Calculated properties

## AlCdInTe4 [I-4], P = 1 GPa
HSE06@PBE results
computed lowest direct band-gap energy E_dir: 1.812 eV

## Cu4Si2Zr3 [P-62m], in the Zr3Cu4Ge2 lattice
DFT (PBEsol) results
DOS within ~0.2 eV of EF: 0.392 states/eV per atom

## MoSeTe [P-6m2]
vdW-DF results
remark: doubtful: the gap is so narrow that the bands may be inverted
hole effective mass (harmonic mean over directions): 1.193 mₑ

## Pt4V2Nb2O13 [Imm2]
PBE+U results
net magnetic moment μ: 0.04 Bohr magnetons per atom

## CHf5N5Zr [Cm]
DFT (r2SCAN) results
mean atomic volume: 11.8 Å³ per atom

## GeSeSr3 [P3m1]
HSE06@PBE results
computed lowest direct band-gap energy E_dir: 1.169 eV

## hexagonal CdS, -1.5% isotropic strain within the (0001) plane
DFT (PBE) results
strain perpendicular to the (0001) plane: 1.289 %

## BaSrZr2O6 [Fmm2]
rigid-ion Morse (force field) results
remark: doubtful: the cells may differ in a second way, such as a distortion that only some of them made, so their differences needn't come from the stated change
energy per atom referenced to the Pmm2 atomic arrangement: 0.760 meV/atom